Calculated properties

[HSE06+D3(BJ)] Ta2Te3 in C2/m, monoclinic, isolated sheet, 1-layer (remark: doubtful: it includes the strain energy of another functional's geometry): formation energy from the elements = -0.24 eV/atom
[DFT (PBEsol)] Ta5Nb2, slab model of the (101) surface, approx. thickness: 10 Å, orientation: {710} (parent cubic basis), substitution: W for outermost Ta: work function φ = 3.91 eV
[DFT (PBEsol)] Ca2MoO5 in C2: electron effective mass = 3.07 mₑ
[r2SCAN meta-GGA] BaTaSbO6 in P312: volume per atom = 15.8 Å³ per atom
[HSE06 hybrid DFT] TiTaNb6 in Amm2, orthorhombic, H_i^{×}, 32-atom host supercell: average DOS within approximately ±0.4 eV of the Fermi level = 1.087 states/eV per atom
[r2SCAN+SOC] Ti3Nb2Ru5 in P4/mmm, tetragonal, (1 0 1)-oriented surface, 12.0 Å thick: work function φ = 3.65 eV
[DFT (PBEsol)] BaAu3Ge in C2/m, monoclinic: lattice parameter a = 9.098 angstrom, length of lattice vector b = 9.126 angstrom, lattice parameter c = 5.462 angstrom
[HSE06 hybrid DFT] Pd5Au2Ag in Pbam: average DOS within approximately ±0.4 eV of the Fermi level = 0.593 states/eV per atom
[r2SCAN meta-GGA] Ca6ZnAl in I4/mmm, tetragonal: theoretical energy gap = 0.00 eV
[HISS] FePt3Ga in C2/c, monoclinic: average DOS within approximately ±0.2 eV of the Fermi level = 0.254 states/eV per atom, spin polarization P close to the Fermi level = -19.83 %, maximum local spin moment = 3.735 μB
[r2SCAN+SOC] SrBi2O6 in P-31m, trigonal, Y_Sr, 1/6 substitution: theoretical width of the largest electronic gap close to E_F = 1.651 eV, theoretical E_LUMO − E_HOMO = 0.000 eV; vs experiment: undoped SrBi2O6 (PbSb2O6 type, P-31m): band gap = 1.93 eV
[MACE-MPA-0 (machine-learned potential)] Ta5VCr2 in I4/mmm: S-wave velocity of the polycrystalline material = 2.207 km/s, θ_D from the mean sound velocity = 293.4 K
[DFT (PBEsol)] YMoN3 in Ama2, orthorhombic: bulk modulus B_0 = 136 GPa
[HSE06 hybrid DFT] InBiTe2 in R3m, rhombohedral, (11-20)-oriented surface, 8.8 Å thick: mean NN distance = 2.974 angstrom, height difference between the highest and lowest nuclei in the film = 6.871 angstrom, shortest interatomic distance = 2.870 angstrom
[MS-B86bl] Ta2Nb5, slab model of the (0001) surface, approx. thickness: 13 Å, orientation: {111} (parent cubic basis), substitution: Mo for outermost Ta: work function φ = 3.99 eV
[WC] CaTiF6 in C2/m, Lu substituting for Ca, 1 in 4: theoretical width of the largest electronic gap close to E_F = 4.782 eV, theoretical E_LUMO − E_HOMO = 0.000 eV